With LDA, we obtain for CuAu-ordered Ga₀.₅Al₀.₅As (P4̄m2, No. 115) an electron effective mass of 0.05 electron masses.

With r2SCAN+rVV10, we obtain for Ba₂BiNbO₆ (Amm2, No. 38) (remark: doubtful) an electron effective mass of 3.07 electron masses.

With PBEsol, we obtain for ordered In₀.₂Ga₀.₈P (R3m, No. 160) an electron effective mass of 0.10 electron masses.

With LDA, we obtain for ordered WSe₁.₂₅Te₀.₇₅ (P3m1, No. 156) (uniaxial [11̄00] strain of -1.5%) (remark: doubtful) an electron effective mass of 0.45 electron masses.